DFT results

Crystal, Case, Method, Remark, Result
amorphous In-Zn oxide (In:Zn = 1:2), "Zn atom (bonded to 4 O; 3.41 Å from the defect) at an O vacancy (charge 0; the missing O was bonded to 1 In and 2 Zn; nearest metals Zn at 1.6 Å, Zn at 1.6 Å, In at 1.9 Å, Zn at 3.3 Å and Zn at 3.4 Å)", DFT-r2SCAN, such values missed their lab check; a learned potential made the glass, quadrupole coupling C_Q of ⁶⁷Zn -26.5 MHz; field-gradient asymmetry η 0.68
a-GaZnO (Ga:Zn = 1:2), "Zn atom (bonded to 4 O at 1.94 to 2.02 Å), quenched, defect-free, sample ID 6", HSE06 on r2SCAN geometries, such values missed their lab check; a learned potential made the glass, quadrupole coupling C_Q of ⁶⁷Zn 28.9 MHz
a-GaZnO (Ga:Zn = 1:5), "Zn atom (bonded to 3 O; 3.61 Å from the defect) at an O vacancy (charge 0; the missing O was bonded to 4 Zn; nearest metals Zn at 1.6 Å, Zn at 1.7 Å, Zn at 1.7 Å, Zn at 2.0 Å and Zn at 3.1 Å)", LAK on r2SCAN geometries, such values missed their lab check; a learned potential made the glass, quadrupole coupling C_Q of ⁶⁷Zn 52.6 MHz
amorphous In-Zn oxide (In:Zn = 1:5), "Zn atom (bonded to 5 O; 3.57 Å from the defect) at an O vacancy (charge 0; the missing O was bonded to 1 In and 3 Zn; nearest metals Zn at 1.6 Å, Zn at 2.1 Å, Zn at 2.3 Å, In at 2.6 Å and Zn at 3.3 Å)", HSE06 on r2SCAN geometries, such values missed their lab check; a learned potential made the glass, quadrupole coupling C_Q of ⁶⁷Zn 8.5 MHz